compound; space group; case; functional; (+/0) level relative to the valence band maximum [eV]; (0/-) level relative to the valence band maximum [eV]; (-/2-) level relative to the valence band maximum [eV]; (2-/3-) level relative to the valence band maximum [eV]
HfZrO4; Pc; Mg-for-Hf substitution paired with a W-for-Hf substitution, ordered alloy structure; r2SCAN; 0.13; 2.82; 3.18; 4.22